First-principles data

Formula; Space group; Case; Functional; Remark; Result
WMoO6; Amm2, No. 38; isolated sheet, 1-layer; rev-vdW-DF2; doubtful; electron affinity 8.84 eV
VNbN2; P3m1, No. 156; (11-20) facet, 4.7-Å-thick slab; GGA-PBE; -; work function 3.58 eV
ZrTiO4; P2/c, No. 13; (001) facet, 10.2-Å-thick slab; GGA-PBEsol; -; ionization potential 6.15 eV
LiCu3; I4/mmm; (100) surface, 7.3 Å film; PBEsol+D3(BJ); doubtful; density of states within about 0.2 eV of the Fermi level 0.340 states/eV per atom
WMoGe2Si2; Amm2; -; PET-OMat-S (machine-learned potential); -; lowest optical phonon at the zone centre (negative if imaginary) 140.5 cm⁻¹
AgCuSn; I4/mmm, No. 139; (001) facet, 13.3-Å-thick slab; GGA-PBEsol; -; density of states within about 0.2 eV of the Fermi level 0.454 states/eV per atom
AlGaAs2; Cm, No. 8; -; PET-MAD-S 1.6 (machine-learned potential); -; "shear modulus (Hill average) 39.73 GPa; Young's modulus (Hill average) 99.62 GPa; energy of mixing from GaAs and AlAs in the P63mc structure 2.966 meV/atom"
NiCuAl2; P4/mmm, No. 123; Pt substitutional on Ni, doped with 25% platinum; GGA-PBEsol; -; "lattice constant a 2.927 Å; lattice constant c 5.896 Å; mean distance from the doped site to its 8 nearest neighbours 2.573 Å; change in volume per atom 2.888 %"